| compound | space group | system | theory | remark | result | experiment |
|---|---|---|---|---|---|---|
| hexagonal AlPdTi | No. 194 | under biaxial strain of +2% in the (0001) plane | r²SCAN | - | a 4.543 angstrom; c 5.215 angstrom; ρ_calc 6.460 g/cm^3; mean nearest-neighbor separation 2.608 angstrom; smallest first-neighbour distance of palladium 2.608 angstrom; maximum distance from Pd to its first-shell neighbors 2.929 angstrom | - |
| cubic sodium antimonide | - | - | HSE06 | - | a 7.454 angstrom; ρ_calc 3.059 g/cm^3; mean nearest-neighbor separation 3.228 angstrom; smallest first-neighbour distance of antimony 3.228 angstrom; maximum distance from Sb to its first-shell neighbors 3.228 angstrom | Na3Sb (P63/mmc): density 2.69 g/cm³ (X-ray density) |
| rhombohedral Al5In2P3As4 | No. 160 | -4.5% strain applied along the [0001] axis | r²SCAN | without LO-TO splitting | highest phonon wavenumber at q = 0 (without LO–TO splitting) 478 1/cm | - |
| triclinic H2InI3Br2 | No. 1 | - | MACE-MPA-0+D3(BJ) (machine-learned potential) | - | formation energy from the elements -0.64 eV atom⁻¹ | - |
| trigonal Pd9AlMn2 | No. 164 | - | r²SCAN | - | net magnetization 0.80 μB/atom | - |
| cubic Ag2LaCa | No. 225 | - | PET-OMAD-S (machine-learned potential) | - | minimum optical phonon frequency ω_min at the Γ point (imaginary modes negative) 64.99 1/cm | - |
| tetragonal SnCd4Se5 | No. 139 | - | PBEsol | - | density of states within about 0.2 eV of the Fermi energy 0.192 states/eV per atom; modulus of rigidity (Hill average) 27.49 GPa; VRH-averaged elastic modulus E 72.53 GPa; stiffness matrix element C11 99.18 GPa; stiffness matrix element C12 61.47 GPa; stiffness matrix element C13 39.67 GPa | - |
| β-tin | No. 141 | under biaxial strain of +1.2% in the (100) plane | HSEsol | - | density of states within about 0.2 eV of the Fermi energy 0.417 states/eV per atom; mean carrier speed at the Fermi energy 14.14 10⁵ m/s | - |
| Ga2AlP2As | P-3m1 | - | HSE06 | - | minimum optical phonon frequency ω_min at the Γ point (imaginary modes negative) 62.47 1/cm | - |
| C | Fd-3m | +1.5% shear strain between [110] and [001] | HSE06 | - | theoretical energy gap 5.32 eV | C (diamond, Fd-3m): band gap 5.47 eV (undoped) |
| Sc2InY3N6 | P-3m1 | - | PBEsol | - | theoretical lowest direct bandgap 1.017 eV | - |
| monoclinic YKSeS | No. 12 | - | r²SCAN | - | ρ_calc 3.567 g/cm^3; mean nearest-neighbor separation 2.925 angstrom; a 16.93 angstrom; unit-cell parameter b 4.087 angstrom; c 7.069 angstrom; lattice angle β of the conventional cell 114.5 degrees | - |
| tetragonal ZnAgAsO4 | No. 82 | - | PBEsol+D3 | doubtful | harmonic mean of the directional hole effective masses 2.084 mₑ | - |
| MoMn2Al | Fm-3m | -3% biaxial strain in the (001) plane | MACE-MPA-0 (machine-learned potential) | - | E_strain 20.36 meV per atom; mean in-plane stress (negative in compression) -8.114 GPa | - |
| orthorhombic AlIn2ScN4 | No. 65 | - | SevenNet-0 (machine-learned potential) | - | bulk modulus B0 191 GPa | - |
| rhombohedral BaSb2As2O11 | No. 166 | - | r2SCAN+D3(BJ) | - | harmonic mean of the directional hole effective masses 2.161 mₑ | - |